Simulation summary

Ge₂NY₄ (I4/mmm)
functional: PET-OMAD-S (machine-learned potential)
bulk modulus B: 85 GPa

K₂Se₄SnTh (P2/m)
functional: PBEsol
bulk modulus B: 35 GPa

AsKTe₂ (R3m)
functional: PET-OMAD-S (machine-learned potential)
bulk modulus B: 30 GPa

CrN₄Ti₃ (Pm3̄m)
functional: BEEF-vdW
bulk modulus B: 260 GPa

MgZnSe2 (P3m1)
functional: PET-OMAD-S (machine-learned potential)
bulk modulus B: 53 GPa

Cu₂GaInS₄ (I4̄)
functional: PBEsol
bulk modulus B: 81 GPa

Al₄AsNP₂ (P4̄m2)
functional: PBEsol
bulk modulus B: 98 GPa

GeI₆Na₂Sn (R3)
functional: HSE06
bulk modulus B: 5 GPa

AuGaSe₂ (P1)
functional: rVV10
bulk modulus B: 25 GPa

SSe₇Sn₃Zr (P3m1)
functional: rVV10
bulk modulus B: 35 GPa

Hf₂Te₆Ti (C2/m)
functional: rVV10
bulk modulus B: 30 GPa

Hg₄S₅Zn (I4̄m2)
functional: Stillinger-Weber (force field)
bulk modulus B: 72 GPa